Mn2Ni [Pnma] was studied in r2SCAN meta-GGA, where its density equals 7.21 g/cm³, its energy above competing phases equals 42 meV/atom, its cohesive energy equals 3.86 eV/atom and its states at Fermi level equals 0.38 per eV per atom.
Within r2SCAN meta-GGA, SrMg8Al4 [I4/mmm] is found to have a density of 2.27 g/cm³, an energy above competing phases of 17 meV/atom, a cohesive energy of 2.38 eV/atom and a states at Fermi level of 0.40 per eV per atom.
Within r2SCAN+rVV10, potassium calcium carbonate fluoride [P-6m2] is found to have a density of 2.68 g/cm³, an energy above competing phases of 4 meV/atom and a cohesive energy of 5.56 eV/atom.
Within DFT (PBEsol), ThNi2 [P6/mmm] is found to have a density of 10.98 g/cm³, an energy above competing phases of 49 meV/atom and a states at Fermi level of 1.12 per eV per atom.
Within r2SCAN+U, Li2Fe3SbO8 [P6_3mc] is found to have a density of 4.87 g/cm³ and an energy above competing phases of 16 meV/atom.
ZnAl35As36 [P-3m1] (ISPIN = 1) was studied in r2SCAN meta-GGA, where its density equals 4.73 g/cm³, its cohesive energy equals 3.50 eV/atom and its states at Fermi level equals 0.181 per eV per atom.
As measured, MnSiO3 (P21/c) has a density of 3.819 g/cm³ (primitive clinopyroxene). Within r2SCAN+U, manganese metasilicate [P2_1/c] is found to have a density of 3.78 g/cm³.
Within r2SCAN meta-GGA, Ni3In2Se2 [R-3m] is found to have a density of 7.77 g/cm³, an energy above competing phases of 27 meV/atom and a states at Fermi level of 0.51 per eV per atom.
Within r2SCAN meta-GGA, Y2PdAs2 [P63mc] is found to have a density of 6.55 g/cm³, an energy above competing phases of 23 meV/atom, a cohesive energy of 5.10 eV/atom and a states at Fermi level of 0.14 per eV per atom.
Within r2SCAN+rVV10, Cd4MnTeSe4 [I-4] is found to have a density of 5.47 g/cm³, an energy above competing phases of 16 meV/atom and a cohesive energy of 2.91 eV/atom.
When Sr(N3)2 (Fddd) is measured, the density is 2.73 g/cm³. Sr(N3)2 [Fddd] was studied in r2SCAN+rVV10, where its density equals 2.80 g/cm³, its energy above competing phases equals 45 meV/atom and its cohesive energy equals 4.67 eV/atom.
Within r2SCAN meta-GGA, Cu3Mn3O8 [C2/m] is found to have a density of 5.70 g/cm³, an energy above competing phases of 11 meV/atom, a cohesive energy of 4.67 eV/atom and a states at Fermi level of 0.03 per eV per atom.
enargite-type copper selenophosphate was studied in r2SCAN meta-GGA, where its density equals 5.48 g/cm³, its energy above competing phases equals -18 meV/atom and its cohesive energy equals 3.36 eV/atom.
Bi7MoSi8O28 [P1] was studied in r2SCAN meta-GGA, where its density equals 6.35 g/cm³, its energy above competing phases equals 69 meV/atom and its cohesive energy equals 5.41 eV/atom.
Within r2SCAN meta-GGA, In2AsTe [P4/mmm] is found to have a density of 6.78 g/cm³, an energy above competing phases of 202 meV/atom, a cohesive energy of 2.72 eV/atom and a states at Fermi level of 0.22 per eV per atom.
Ti2CN [R-3m] was studied in DFT (PBEsol), where its density equals 5.27 g/cm³, its energy above competing phases equals 7 meV/atom and its states at Fermi level equals 0.33 per eV per atom.
Measurements on ZrAl2 (P63/mmc) find a density of 4.56 g/cm³ (C14, MgZn2 type Laves phase, calculated from X-ray cell). C14 zirconium dialuminide was studied in r2SCAN meta-GGA, where its density equals 4.57 g/cm³, its energy above competing phases equals -55 meV/atom, its cohesive energy equals 4.90 eV/atom and its states at Fermi level equals 0.30 per eV per atom.
Within r2SCAN meta-GGA, MgIn2GeN4 [Pc] is found to have a density of 5.87 g/cm³, an energy above competing phases of 12 meV/atom and a cohesive energy of 4.10 eV/atom.
CaPdO2 [C2/m] was studied in r2SCAN meta-GGA, where its density equals 5.65 g/cm³, its energy above competing phases equals 107 meV/atom and its cohesive energy equals 4.82 eV/atom.
Within r2SCAN meta-GGA, ErPtGa [Pnma] is found to have a density of 12.64 g/cm³, an energy above competing phases of -70 meV/atom and a states at Fermi level of 0.46 per eV per atom.
Within DFT (PBEsol), Ba8Sr7Bi8In8IrO48 [P1] is found to have a density of 7.34 g/cm³, an energy above competing phases of 53 meV/atom and a states at Fermi level of 0.05 per eV per atom.
Within r2SCAN meta-GGA, Y3Mg2Os [Cmmm] is found to have a density of 5.63 g/cm³, an energy above competing phases of -2 meV/atom, a cohesive energy of 4.17 eV/atom and a states at Fermi level of 0.43 per eV per atom.
Within r2SCAN meta-GGA, SmMgIn [P-62m] is found to have a density of 6.08 g/cm³, an energy above competing phases of -96 meV/atom and a states at Fermi level of 0.13 per eV per atom.
Within DFT (PBEsol), Pd6B [C2/c] is found to have a density of 11.27 g/cm³, an energy above competing phases of -4 meV/atom and a states at Fermi level of 0.74 per eV per atom.